fourth intermediate in the aqueous cleavage of the Si-N bond of Si(OSiH3)(NH2)2-NHSiH3 (a cluster model of silicon oxynitride) by water (helped by NH3), 3 further explicit waters, etchant at 1 mol/L, associative path; at this point: adduct by ωB97M-V/SMD//B3LYP-D4 => Wiberg index of the scissile Si–N bond to the leaving group 0.43, IAO partial charge of the central Si 1.77 e, net atomic charge of the leaving N from IAO population analysis -0.94 e
intermediate in the aqueous cleavage of the Si-N bond of Si(OSiH3)3-NHSiH3 (a cluster model of silicon oxynitride) by two HF, 3 further explicit waters, etchant at 1 mol/L, its parts already together, associative path; at this point: adduct by ωB97M-V/SMD//B3LYP-D4 => Wiberg index of the scissile Si–N bond to the leaving group 0.43, IAO partial charge of the central Si 1.88 e, net atomic charge of the leaving N from IAO population analysis -0.94 e, Si–F Wiberg index for the newly created bond 0.49
TS2 of aqueous F⁻ etching of the Si-N bond in SiF3-NHSi(OH)3, a silicon nitride cluster, 3 further explicit waters, etchant at 1 mol/L, associative path; at this point: Si-O forms by ωB97M-V/SMD//B3LYP-D4 => Wiberg index of the scissile Si–N bond to the leaving group 0.67, IAO partial charge of the central Si 1.98 e, net atomic charge of the leaving N from IAO population analysis -1.20 e, WBI of the forming Si–O bond 0.12
third transition state in the aqueous cleavage of the Si-N bond of Si(CH3)(NH2)2-NHSiH3 (a cluster model of SiCN) by two HF, 3 further explicit waters, etchant at 1 mol/L, its parts already together, associative path; at this point: Si-F forms by ωB97M-V/SMD//B3LYP-D4 => Wiberg index of the scissile Si–N bond to the leaving group 0.75, IAO partial charge of the central Si 1.72 e, net atomic charge of the leaving N from IAO population analysis -1.20 e, WBI of the forming Si–F bond 0.09
third transition state in the aqueous cleavage of the Si-N bond of Si(NH2)(OH)2-NHSiH3 (a cluster model of silicon nitride) by HF with H3PO4, 3 further explicit waters, etchant at 1 mol/L, its parts already together, associative path; at this point: Si-F forms and H transfer by ωB97M-V/SMD//B3LYP-D4 => Wiberg index of the scissile Si–N bond to the leaving group 0.48, IAO partial charge of the central Si 1.82 e, net atomic charge of the leaving N from IAO population analysis -0.93 e, WBI of the forming Si–F bond 0.13
second transition state in the aqueous cleavage of the Si-N bond of Si(OSiH3)2(NH2)-NHSiH3 (a cluster model of silicon oxynitride) by two HF, 3 further explicit waters, etchant at 1 mol/L, its parts already together, associative path; at this point: 2 H transfers by ωB97M-V/SMD//B3LYP-D4 => Wiberg index of the scissile Si–N bond to the leaving group 0.64, IAO partial charge of the central Si 1.86 e, net atomic charge of the leaving N from IAO population analysis -1.09 e
second intermediate formed during Si–N scission of the Si3N4 model cluster SiF3-N(SiH3)2 by HF2⁻ in water, 6 further explicit waters, etchant at 1 mol/L, associative path; at this point: adduct by ωB97M-V/SMD//B3LYP-D4 => Wiberg index of the scissile Si–N bond to the leaving group 0.59, IAO partial charge of the central Si 1.94 e, net atomic charge of the leaving N from IAO population analysis -1.33 e
second intermediate in the aqueous cleavage of the Si-N bond of Si(NH2)2(OH)-NH2 (a cluster model of silicon nitride) by H3PO4 with H3O⁺, 3 further explicit waters, etchant at 1 mol/L, its parts already together, associative path; at this point: adduct by ωB97M-V/SMD//B3LYP-D4 => Wiberg index of the scissile Si–N bond to the leaving group 0.48, IAO partial charge of the central Si 1.84 e, net atomic charge of the leaving N from IAO population analysis -0.77 e
IM3 in the hydrolysis of the Si-N bond of Si(NHSiH3)(NH2)2-NH2 (Si₃N₄ cluster model) by water with NH3 as helper, in aqueous solution, 3 further explicit waters, etchant at 1 mol/L, associative path; at this point: adduct by ωB97M-V/SMD//B3LYP-D4 => Wiberg index of the scissile Si–N bond to the leaving group 0.35, IAO partial charge of the central Si 1.72 e, net atomic charge of the leaving N from IAO population analysis -0.77 e, Si–O Wiberg index for the newly created bond 0.59
Si(NH2)3-N(CH3)SiH3 + H2O (aq), TS3 of Si-N cleavage, SiCN cluster model, 3 further explicit waters, in pure water, associative path; at this point: Si-O forms by ωB97M-V/SMD//B3LYP-D4 => Wiberg index of the scissile Si–N bond to the leaving group 0.67, IAO partial charge of the central Si 1.71 e, net atomic charge of the leaving N from IAO population analysis -1.02 e, WBI of the forming Si–O bond 0.18